Computed values

Formula; Symmetry; System; Method; Remark; Result
CsNiBr3; P63/mmc; (11-20) surface plane, outermost layer half a layer of CsNiBr, subsurface Br; r2SCAN+U+rVV10; -; "energy of the lowest unoccupied surface state below the CBM 0.90 eV; mean in-plane tensile surface stress 0.0 N/m"
Rb4ThMo4O16; C2/c; -; r2SCAN with HSE06 band edges; -; p-type doping limit above the VBM 1.78 eV
α-CaH2; -; Na atom occupying a Ca lattice site, in the growth limit that most favours this defect; r2SCAN with HSE06 band edges; -; "ΔEf(q = +1) with the Fermi energy at the VBM 0.85 eV; ΔEf(q = -1) with the Fermi energy at the VBM 3.64 eV"
BaSiO3; R-3m; Al on Si's site, site 6c at 0 0 0.38; r2SCAN with HSE06 band edges; "further charges may be stable; Its formation energy is below zero at every Fermi level, so either the crystal takes up this defect in bulk, or a competing phase that would limit it isn't listed"; "no. of unpaired e⁻ (charge 0) 1; no. of unpaired e⁻ (charge -1) 0.00"
Al2CS; I-42d; (110) surface plane, outermost layer Al, subsurface CS; r²SCAN; -; shift of the outer Al atoms toward the vacuum, relative to the slab midplane -0.40 Å
Ca2GeSiN4; I-4; N vacancy; HSE; -; "transition level ε(3+/2+) measured from the VBM 0.86 eV; transition level ε(3+/2+) measured down from the CBM 4.15 eV; transition level ε(2+/+) measured from the VBM 0.98 eV; transition level ε(2+/+) measured down from the CBM 4.03 eV; transition level ε(+/0) measured from the VBM 3.17 eV; transition level ε(+/0) measured down from the CBM 1.83 eV"
Ag2CuAsO4; P1; (112) surface plane, outermost layer half a layer of O, subsurface O, O and O, from the bulk band edges; HSE; -; E_vac − E_CBM 5.15 eV
Pb5O4(SO4); P21/c; F atom occupying an O lattice site, 4e site, x = 0.14, y = 0.67, z = 0.21, in the growth limit that most favours the defect; r2SCAN with HSE06 band edges; -; defect formation energy with EF halfway between the VBM and CBM -0.16 eV